Simulation summary

formula & system & method & remark & result \\
\hline
cubic Sc$_2$O$_3$ & V$_{\mathrm{Sc}}$–N$_{\mathrm{O}}$, charge +2, C1 symmetry, local vibrational mode: the 2nd highest of 3, an asymmetric O-N-O stretch & DFT (r2SCAN) & its lab check passed, but had no case like this & isotope shift of the harmonic wavenumber (¹⁵N in place of ¹⁴N at the defect's N) -25.8 cm-1; isotope shift of the harmonic wavenumber (¹⁸O in place of ¹⁶O at an O 1.27 Å from the defect's N) -20.0 cm-1 \\
gas-phase reaction Sc(guan)3 → Sc(guan)2 + guan & guan: N,N'-diisopropyl-2-dimethylamidoguanidinato & ωB97M(2)//PBE0-D3(BJ) & not checked against measurements; the functionals disagree widely & bond dissociation enthalpy at 298 K 482.1 kJ/mol \\
WF$_6$ adsorbate on an unpassivated Si$_{0.5}$Ge$_{0.5}$(100) substrate, p(2×2) buckled-dimer reconstruction & coverage 0.82 per nm², reacted: split into WF5 (on Ge and Si) and F (on Si), 1 W-F bond opened & r²SCAN+rVV10 & this method missed its lab check; one random arrangement of the alloy; other products may be lower & reactive adsorption energy from the gas (negative if exothermic) -2.15 eV \\
surface reaction Co(CO)$_2$(NO)_ads → Co(CO)(NO)_ads + CO_ads at the Co/Si-terminated (100) surface of CoSi & - & harmonic transition-state theory on r²SCAN+rVV10//rev-vdW-DF2 & the same calculation in rev-vdW-DF2 missed its lab check on barriers; the slab's lower magnetic state isn't used & log10 of the forward rate constant in s⁻¹ (200 °C) 12.0; log10 of the forward rate constant in s⁻¹ (300 °C) 12.1; log10 of the forward rate constant in s⁻¹ (400 °C) 12.3; log10 of the backward rate constant in s⁻¹ (300 °C, per site at unit coverages) 6.8 \\
intermediate in the aqueous oxidation of the Si-Si bond of Si(SiH3)(CH3)(OH)-SiH3 (a cluster model of silicon with carbon) by H2O2 & 3 further explicit waters, etchant at 1 mol/L, multistep oxidation; at this point: adduct & B3LYP-D4/C-PCM & - & Si-Si distance (bond to the leaving group) 2.394 Å \\
atomic N on the stepped Mo(321) surface & N coverage 1.8 atoms/nm², lowest-energy site & RPBE on rescaled rev-vdW-DF2 geometries & the same calculation in rev-vdW-DF2 missed its lab check on pure metals & adsorption energy (N taken from gaseous NH3 minus 3/2 H2, negative if exothermic) -0.32 eV \\
aqueous-phase [Cu(C$_2$H$_8$N$_2$)$_2$(H$_2$O)$_2$]2+ & octahedral, doublet, ligand bound by 4 amine N; ligand, in any protonation state: ethylenediamine & ωB97M-V/SMD//B3LYP-D4 with no outer waters & - & HOMO energy -9.213 eV; LUMO energy (may be a diffuse state) 0.051 eV; continuum solvation energy -791.3 kJ/mol; dipole moment (about the center of mass) 3.38 D \\
single Ni adatom on freestanding graphene with a four-atom hole (one C and its three neighbours) passivated by one H per rim atom (6 rim atoms) & at the transition state for crossing the sheet & r²SCAN+rVV10 & - & distance from the sheet's mid-plane 0.53 Å; Bader charge of Ni 0.51 e; Hirshfeld moment of Ni 0.00 μB; net spin moment 0 μB; shortest Ni-C distance 1.88 Å; deformation energy of the sheet 0.87 eV \\
amorphous form of In$_2$O$_3$ & In atom (with a share of the trapped electrons; neighbours O at 2.09, 2.14, 2.14 and 2.47 Å; nearest metal In at 3.04 Å; 4.18 Å from the defect) at interstitial H (charge -1; as a hydroxyl; nearest metals In at 2.3 Å, In at 2.6 Å, In at 2.7 Å, In at 2.8 Å and In at 3.0 Å) & r²SCAN ΔSCF & not checked against measurements; a learned potential made the glass; it may ionize in a larger cell; metals trap two of the electrons, and in HSE06 such forms are almost never as stable as charge +1; includes a lasting rearrangement of the glass; without the cell's charged background, about 0.2 eV higher per unit of positive charge & core-level In 3d binding-energy shift (relative to its element's mean in the defect-free film) -0.41 eV \\
gas-phase ion-pair formation e⁻ + Ga(O)Me → GaMe⁺ + O⁻ + e⁻ & - & B2GP-PLYP-D3(BJ)//ωB97X-D3(BJ) & not checked against measurements & thermochemical threshold energy at 0 K 10.86 eV \\
gaseous Fe(C6H6) & name: (benzene)iron & ωB97M-V//ωB97X-D3(BJ) & spin-contaminated & Fe 3d share of the orbital emptied by vertical ionization 61 %; C 2p share of the orbital emptied by vertical ionization 37 %; root-mean-square radius of the orbital emptied by vertical ionization 1.5 Å \\
amorphous form of InGaZnO$_4$ & In atom (neighbours O at 2.06, 2.08, 2.16, 2.28 and 2.38 Å; H at 2.35 Å; nearest metal Zn at 3.18 Å; 2.35 Å from the defect) at interstitial H (charge 0; as H on metal; nearest metals Zn at 1.7 Å, Zn at 1.8 Å, In at 2.4 Å, Zn at 2.5 Å and In at 3.2 Å) & LAK on r²SCAN geometries & a learned potential made the glass; the isotropic part lacks core polarization; this form is never the stable one in HSE06 & isotropic ¹¹⁵In hyperfine coupling -119 MHz; principal ¹¹⁵In hyperfine value (smallest in size) -115 MHz; principal ¹¹⁵In hyperfine value (middle in size) -119 MHz; principal ¹¹⁵In hyperfine value (largest in size) -123 MHz \\
amorphous mixed oxide of indium, gallium and zinc in the atomic proportions 1:2:1 & O atom (bonded to 2 In, 1 Ga and 1 Zn; 2.94 Å from the defect) at an O vacancy (charge 0; the missing O was bonded to 1 Ga and 3 Zn; nearest metals Zn at 1.5 Å, Zn at 1.6 Å, Zn at 1.6 Å, Ga at 2.7 Å and In at 3.5 Å) & DFT (r2SCAN) & not checked against measurements; a learned potential made the glass; with the core hole its sign may differ & initial-state O 1s binding-energy shift (relative to its element's mean in the defect-free film) -0.36 eV; initial-state O 1s binding-energy shift (relative to the same atom without the defect) -0.09 eV \\
gas-phase protolysis Rh(acac)(cod) + N2H4 → Rh(NH2NH)(cod) + Hacac & Hacac: acetylacetone (enol), acac: acetylacetonate, cod: 1,5-cyclooctadiene & r²SCAN-D4//ωB97X-D3(BJ) & the same calculation in ωB97M-V missed its lab check on transition metals' reaction enthalpies & reaction enthalpy at 298 K 93.5 kJ/mol \\
Pca2_1 Hf$_{0.5}$Zr$_{0.5}$O$_2$:(Gd,Ga) with 6.25% Gd and 6.25% Ga on the cation sublattice and 3.12% charge-compensating V_O on the O sublattice & stress-free, one Hf$_{14}$Zr$_{14}$Gd$_2$Ga$_2$O$_{62}$ SQS, most favourable unconstrained ferroelectric reversal path identified in a cell of 32 f.u. & r²SCAN+rVV10 & not checked against measurements; may be too low & switching barrier 58.8 meV per formula unit \\
a shorted capacitor of wurtzite AlN (0001) between Zr(0001) electrodes & 8 cation planes thick, hcp Zr strained to fit the film, single domain & PBEsol on r²SCAN+rVV10 geometries & not checked against measurements; an electrode reconstructed; an interface reacted & out-of-plane electric field in the film (negative if it opposes the polarization) 2.6 MV/cm \\